harmonic transition-state theory on rev-vdW-DF2 gives the reaction Ir(MeCp)* + O* → Ir(cyclo[C(CH2)CHCHCHCH])* + OH* on Ir(211) (remark: this method missed its lab check on barriers; an adsorbate's ring lies on the surface, and has nearly left its metal) a lg(k<sub>rev</sub>/s⁻¹) at 300 °C, site-normalised, unit coverages of -1.6.

harmonic transition-state theory on rev-vdW-DF2 predicts that AlH<sub>3</sub>(ads) → AlH<sub>2</sub>(ads) + H(ads) on the Pt(111) surface (remark: this method missed its lab check on barriers; a bond is so stretched that an adsorbate may be little more than its pieces) has a lg(k<sub>rev</sub>/s⁻¹) at 300 °C, site-normalised, unit coverages of 9.6.

harmonic transition-state theory on rev-vdW-DF2 predicts that the dissociation of adsorbed SiH<sub>3</sub>SiH<sub>2</sub> to adsorbed SiH<sub>3</sub> and SiH<sub>2</sub> on Si-terminated HfSi(210) (lattice constants b < c < a) (remark: this method missed its lab check on barriers) has a lg(k<sub>rev</sub>/s⁻¹) at 300 °C, site-normalised, unit coverages of 7.5.

harmonic transition-state theory on RPBE//rev-vdW-DF2 predicts that CH<sub>3</sub>OH* dissociation to CH<sub>3</sub>O* + H* on CH<sub>2</sub>CHCH<sub>2</sub>/Rh(211) with 2.8 CH<sub>2</sub>CHCH<sub>2</sub> species/nm² (cell cross-section 1.07 nm^2) has a lg(k<sub>rev</sub>/s⁻¹) at 300 °C, site-normalised, unit coverages of 5.3.

harmonic transition-state theory on optB88-vdW//rev-vdW-DF2 predicts that NiCl<sub>2</sub>* decomposition to NiCl* + Cl* over Al/Ni-terminated NiAl(110) with 22.4 atoms/nm² of predeposited nickel (cell cross-section 0.94 nm^2) (remark: the same calculation in rev-vdW-DF2 missed its lab check on clean surfaces' barriers; the surface itself rearranges; the layer rearranges into a higher form than its reference, and a lower one may exist; an adsorbed state may be short-lived; the layer rearranges into a lower form than its reference; the saddle has no imaginary mode on a rigid slab; the program warned about an electronic state; the saddle is mainly another motion than the bond's breaking) has a lg(k<sub>rev</sub>/s⁻¹) at 300 °C, site-normalised, unit coverages of 6.9.

harmonic transition-state theory on rev-vdW-DF2 gives the reaction Ru(C6H6)* → Ru(cyclo[CCHCHCHCHCH])* + H* on Al/Ru-terminated RuAl(110) (remark: this method missed its lab check on barriers; an adsorbate's ring lies on the surface, and has nearly left its metal) a lg(k<sub>rev</sub>/s⁻¹) at 300 °C, site-normalised, unit coverages of 3.4.

harmonic transition-state theory on rev-vdW-DF2 gives the reaction SiH<sub>3</sub>CH<sub>3</sub>* → CH<sub>3</sub>* + SiH<sub>3</sub>* on Si-terminated C54-TiSi<sub>2</sub>(111) precovered with 5.9 I per nm² (cell cross-section 1.36 nm^2) (remark: this method missed its lab check on clean surfaces' barriers; the surface itself rearranges; the layer has a lower arrangement that the search missed; DFT didn't follow the whole path) a lg(k<sub>rev</sub>/s⁻¹) at 300 °C, site-normalised, unit coverages of -0.6.

harmonic transition-state theory on RPBE//rev-vdW-DF2 predicts that the H<sub>2</sub>O<sub>2</sub>* → 2 OH* step on Mo(110) bearing an adlayer of 12.5 CO/nm² (cell cross-section 1.12 nm^2) (remark: no saddle was found on the path) has a lg(k<sub>rev</sub>/s⁻¹) at 300 °C, site-normalised, unit coverages of -23.6.

harmonic transition-state theory on rev-vdW-DF2 predicts that the fragmentation of adsorbed Al(C<sub>2</sub>H<sub>5</sub>)<sub>3</sub> into Al(C<sub>2</sub>H<sub>5</sub>)<sub>2</sub> and C<sub>2</sub>H<sub>5</sub> adspecies on Al-terminated Ni<sub>2</sub>Al<sub>3</sub>(10-11) (remark: this method missed its lab check on barriers; no saddle, as the path falls straight to the products; a reactant or product has no intact minimum) has a lg(k<sub>rev</sub>/s⁻¹) at 300 °C, site-normalised, unit coverages of 6.7.

harmonic transition-state theory on optB88-vdW//rev-vdW-DF2 gives SiH<sub>4</sub>* → SiH<sub>3</sub>* + H* on Si-terminated PtSi(011) (b < a < c) with 17.7 Pt nm⁻² preadsorbed (cell cross-section 1.58 nm^2) (remark: the same calculation in rev-vdW-DF2 missed its lab check on clean surfaces' barriers; a bond is so stretched that an adsorbate may be little more than its pieces; the saddle has no imaginary mode on a rigid slab) a lg(k<sub>rev</sub>/s⁻¹) at 300 °C, site-normalised, unit coverages of -2.8.

harmonic transition-state theory on r2SCAN+rVV10//rev-vdW-DF2 predicts that the reaction AlH(CH3)2* → Al(CH3)2* + H* on Al-terminated γ-TiAl(110) precovered with 8.8 Cl per nm² (1.37 nm² cell) (remark: the same calculation in rev-vdW-DF2 missed its lab check on clean surfaces' barriers; the surface itself rearranges; the layer rearranges into a lower form than its reference; an adsorbed state may be short-lived; the layer has a lower arrangement that the search missed; counts from the reactant's rearranged layer; the top may be too high, as its layer is in a higher form than the reactant's; the search may have missed a lower arrangement of the layer; may include a further rebuilding of the surface; the layer is metastable; the slab's lower magnetic state isn't used) has a lg(k<sub>rev</sub>/s⁻¹) at 300 °C, site-normalised, unit coverages of 6.7.

harmonic transition-state theory on optB88-vdW//rev-vdW-DF2 predicts that the step cyclo[C(CH<sub>2</sub>CH<sub>3</sub>)(SiI<sub>3</sub>)CHCHCHCH]* → (C5H4Et)* + SiI<sub>3</sub>* on Ni/Si-terminated NiSi(010) (axes b < a < c) (remark: the same calculation in rev-vdW-DF2 missed its lab check on barriers; an adsorbate has partly split; the surface itself rearranges) has a lg(k<sub>rev</sub>/s⁻¹) at 300 °C, site-normalised, unit coverages of -5.9.

harmonic transition-state theory on optB88-vdW//rev-vdW-DF2 predicts that adsorbed W(C<sub>6</sub>H<sub>6</sub>) reacting with adsorbed O to give adsorbed W and adsorbed cyclo[CH(O)CHCHCHCHCH] on W(110) (remark: the same calculation in rev-vdW-DF2 missed its lab check on barriers; the barrier may be far too high, as the path may not begin at the reactant's lowest pose; only an estimate, as no saddle converged) has a lg(k<sub>rev</sub>/s⁻¹) at 300 °C, site-normalised, unit coverages of 8.0.

harmonic transition-state theory on optB88-vdW//rev-vdW-DF2 predicts that the elementary step CH<sub>3</sub>C(C)NCCHN* → CH<sub>3</sub>C(C)NC* + HCN* over the Al/Co termination of CoAl(110) after deposition of 14.3 Al atoms per nm² (cell cross-section 0.91 nm^2) (remark: the same calculation in rev-vdW-DF2 missed its lab check on clean surfaces' barriers; the barrier may be too high, as the path starts above the reactants' lowest state; the surface itself rearranges; the barrier may be too low, as DFT didn't follow the whole path) has a lg(k<sub>rev</sub>/s⁻¹) at 300 °C, site-normalised, unit coverages of 2.5.

harmonic transition-state theory on rev-vdW-DF2 gives the reaction Al(N(CH3)2)I2* → Al(N(CH3)2)I* + I* on Al-terminated D023-ZrAl3(110) (remark: this method missed its lab check on barriers; no saddle was found on the path) a lg(k<sub>rev</sub>/s⁻¹) at 300 °C, site-normalised, unit coverages of 10.5 and a log10 of the reactive sticking coefficient at 300 °C of 0.0.

harmonic transition-state theory on optB88-vdW//rev-vdW-DF2 gives SiH<sub>2</sub>Cl<sub>2</sub>* dissociation to SiH<sub>2</sub>Cl* + Cl* on the Ru/Si termination of CsCl-type RuSi(110), Cl-precovered at 7.2 nm⁻² (cell cross-section 0.97 nm^2) (remark: the same calculation in rev-vdW-DF2 missed its lab check on clean surfaces' barriers; the saddle has no imaginary mode on a rigid slab; the surface itself rearranges; the layer rearranges into a higher form than its reference, and a lower one may exist; the saddle is mainly another motion than the bond's breaking) a lg(k<sub>rev</sub>/s⁻¹) at 300 °C, site-normalised, unit coverages of 7.3 and a log10 of the reactive sticking probability at 300 °C, assuming no blocking by the layer of -6.7.